Computed values

Ti(cyclo[CCHCHCHCHCH]) adsorbed on Si-terminated C54-TiSi2(111)
functional: rev-vdW-DF2
nearest-neighbour Ti_ads–Si_surf distance: 2.56 Å
nearest-neighbour distance from adsorbate Ti to surface Ti: 2.74 Å
nearest-neighbour C_ads–Si_surf distance: 1.91 Å
largest Ti-C bond length inside the adsorbate: 2.40 Å
longest C-C bond length in the adsorbate: 1.44 Å